DFT results

adsorbed H on the (2×1)-reconstructed Si(100) surface with each dimer atom capped by one Cl, coverage of 0.85 nm⁻²
functional: r2SCAN+rVV10
remark: a bond of the surface opens
adsorbate net charge from Bader analysis: -0.66 e
adsorption-induced vacuum level shift: -0.06 eV
modulus of the adsorbate's Hirshfeld-projected spin magnetic moment: 0.00 μ_B

amorphous SiO2 film surface with an areal OH density of 4.1/nm², reaction O-H* + SiMe2(nBu)(NMe2) → O-SiMe2(nBu)* + HNMe2 (SiMe2(nBu)(NMe2) = butyl(dimethylamino)dimethylsilane), surface cell area 1.45 nm²
functional: HSE06-D3(BJ)//r2SCAN+rVV10
remark: r2SCAN+rVV10 missed its lab check on barriers; one patch of a glass that a learned potential made; the slab has a lower form
activation energy from the adsorbed state: 0.63 eV
ETS relative to the separated reactants: -0.65 eV

In-Ga-Zn oxide (amorphous, 4:2:3 metal atomic ratio), In atom (bonded to 5 O; 2.52 Å from the defect) at an O vacancy holding one H (charge +1; as H on metal; the missing O was bonded to 2 In and 2 Ga; nearest metals Ga at 1.8 Å, Ga at 2.1 Å, In at 2.5 Å, In at 2.5 Å and Zn at 3.2 Å)
functional: r2SCAN meta-GGA
remark: such values missed their lab check, which had only other elements; a learned potential made the glass
QCC C_Q for In-115: -98 MHz
ηQ: 0.68

rutile-type TiO2 with 1 substitutional Be on the Ti sublattice and 2 interstitial H per 16-formula-unit cell, lowest in energy of the configurations sampled, zero-stress P1 structure, undistorted rutile axes a ≤ b, monodomain at 0 K with strain held fixed
functional: r2SCAN+rVV10 with PBEsol's Born charges and ε∞
remark: this method missed its lab check; the rutile cell is partly reconstructed; the rutile cell can't hold a distortion that may lower it; the cell is polar, so this may be a frozen ferroelectric's response; undoped rutile TiO2 comes out much too soft
dielectric constant along c between fields of ±1 MV/cm: 170
induced polarization P_ind at E = 1 MV/cm (along c, stiffer polarity): 14.78 μC/cm2
energy-storage density W at E = 1 MV/cm (E ∥ c, stiffer polarity): 6.91 J/cm³
field-induced polarization at 1 MV/cm along c (softer field polarity): 15.07 μC/cm2
electrostatic energy density stored under a field of 1 MV/cm applied in the softer sense of the c axis: 7.13 J/cm³

amorphous In2O3 (a-In2O3), O atom (bonded to 4 In at 2.10 to 2.53 Å), melt-quench model no. 1, without defects
functional: r2SCAN meta-GGA
remark: such values missed their lab check; a learned potential made the glass
¹⁷O quadrupole coupling C_Q (eQV_zz/h): 4.76 MHz
ηQ: 0.57

C_Si–H complex near the interface between SiO2 and the polar faces of 4H-SiC, 0.8 Å inside 4H-SiC from interface 1, SiO2/4H-SiC on the (0001) Si face
functional: HISS
remark: one site in one model; the passivant doesn't stay bonded at the defect; the same calculation in HSE06 missed its lab check
ε(+1/0) − E_VBM, 4H-SiC: 1.77 eV
ε(0/-1) − E_VBM, 4H-SiC: 2.28 eV

α-Al2O3 [R-3c], Rh on Al's site, net spin 1 μB at charge +1 and 0 μB at charge 0
functional: HISS
remark: such barriers missed their lab check, and real ones can be far lower
hole capture barrier Eb (classical, CCD, initial charge state q = 0): 0.24 eV
nonradiative hole capture barrier in the Marcus approximation, charge state 0 before capture: 0.22 eV

a single Ru adatom on two layers of pseudomorphic Ni on Cu(100)
functional: DFT (PBEsol)
remark: the added element's arrangement is assumed
adatom–surface-atom exchange energy: -0.518 eV

gaseous InMe(dmae)⁻, singlet, anion of: (2-dimethylaminoethoxo)(methyl)indium
functional: ωB97X-D3(BJ)
zero-point vibrational energy (ZPVE): 4.824 eV

H-covered Si(001)-2×1, with one P atom just under the site, reaction H(g) + H* → H2(g) (abstraction by a radical) at a surface Si atom, 2.36 nm² supercell
functional: HSE06-D3(BJ)//r2SCAN+rVV10
remark: r2SCAN+rVV10 missed its lab check on barriers; no saddle was found
overall energy barrier including desorption (largest rise from any state to a later one): 0.08 eV

gas-phase reaction CH3CH2SH + SiH(OSiH3)3 → H2 + Si(OSiH3)3(SCH2CH3), second reactant: a molecular model of a hydride; surface modeled: silica
functional: ωB97X-D3(BJ)
r(H–S) of the reacting bond in the first reactant: 1.34 angstrom
Mayer bond order in reactant 1 of the H–S bond involved in the reaction: 0.97
length of the reacting Si–H bond in the second reactant: 1.47 angstrom
Mayer bond order (MBO) of the reactive Si–H bond in the second reactant: 0.97
Si Hirshfeld charge (reaction site, second reactant): 0.56 e

diamond-cubic Ge [Fd-3m], Ti migration by the interstitial mechanism, path: the lowest for long-range travel, charge +1
functional: r2SCAN meta-GGA
remark: this method missed its lab check
ΔVm (> 0 if the migration barrier rises under compression): 11.0 Å^3
rate of change of the diffusion barrier with equibiaxial tensile strain in the (001) plane, lowest value over orientations: -66 meV/%
rate of change of the diffusion barrier with equibiaxial tensile strain in the (001) plane, highest value over orientations: -60 meV/%
minimum strain derivative of the migration barrier over orientations, uniaxial stress along [110] (tensile strain positive): -53 meV/%
(∂Em/∂ε)_max over orientations, uniaxial stress along [110], tension positive: -6 meV/%

Ta(CH3)2Cl* dissociation into Ta(CH3)Cl* + CH3* on the nitrogen-terminated (10-11) surface of ε-TaN
functional: RPBE//rev-vdW-DF2
remark: this method puts whole depositions too far uphill
reaction energy with each species adsorbed separately: -0.52 eV

amorphous InGaZnO4 (a-InGaZnO4), Ga atom (bonded to 6 O at 1.92 to 2.22 Å), melt-quench model no. 6, without defects
functional: r2SCAN meta-GGA
remark: such values missed their lab check; a learned potential made the glass
⁷¹Ga quadrupole coupling C_Q (eQV_zz/h): 12.1 MHz
ηQ: 0.55

monoclinic gallia, Hf dopant on a Ga site, 4i site, CN = 6 (O), mean d = 2.00 Å
functional: HSE06 hybrid DFT
d_min(Hf–O), q = +1: 2.01 angstrom
off-center displacement of Hf (charge state +1): 0.07 angstrom

Al7BN8 [Cm], Zn on B's site, an ordered alloy
functional: DD-RSH-CAM
remark: a lower state may be missing; this method missed its lab check on levels
zero-phonon transition energy for electron capture by the q = 0 defect: 4.80 eV
structural relaxation energy after a defect of charge 0 captures an electron: 0.86 eV
avg. phonon energy (e⁻ capture at q = 0): 72 meV
lower limit on the Huang–Rhys factor for electron capture by a center of charge 0: 11.9
classical nonradiative multiphonon (NMP) barrier for electron capture in charge state 0: 4.53 eV
PL peak position for radiative electron capture by the 0 charge state: 3.94 eV